Calculated properties

Crystal & System & Functional & Remark & Binding energy of 2 F relative to free atoms (positive = bound), in charge state 0 before and after [eV] & Total energy gain from adding 2 free F atoms, with the Fermi level at the bottom of the conduction band of amorphous InGaZn4O7 [eV] \\
\hline
O-deficient site (V_O) with 2 F added, close to the a-Al2O3/a-InGaZn4O7 interface & 0.2 angstroms inside the InGaZn4O7 (amorphous) from interface 2 & HSE06 & one site in one model; not checked against measurements & 9.85 & 9.85 \\